{"compound": "CuI", "space_group": "P-3m1", "method": "optB86b-vdW", "computed electronic band gap [eV]": 1.56, "experimental value": "CuI (γ, F-43m): band gap = 3.1 eV (direct)"}
{"compound": "Ca1 Ce1 Ir3 Li1", "space_group": "R3m", "method": "r2SCAN", "computed electronic band gap [eV]": 0.00}
{"compound": "Bi6 O12 U1", "space_group": "R-3", "method": "HSE06", "computed electronic band gap [eV]": 3.31}
{"compound": "Cs2 O3 Pb2", "space_group": "R-3m", "method": "HSE06", "computed electronic band gap [eV]": 2.09}
{"compound": "chalcopyrite ZnSiP2", "space_group": "I-42d", "method": "HSE06", "computed electronic band gap [eV]": 2.00, "experimental value": "band gap = 2.08 eV (300 K, pseudodirect, reflectance spectra)"}
{"compound": "C1 Hf1 N4 Th1", "space_group": "Cmcm", "method": "HSE06", "computed electronic band gap [eV]": 2.71}
{"compound": "ZrCl2", "space_group": "C2/m", "method": "HSE06", "computed electronic band gap [eV]": 1.02}
{"compound": "OsO2F", "space_group": "P4/mmm", "method": "r2SCAN+rVV10", "computed electronic band gap [eV]": 0.00}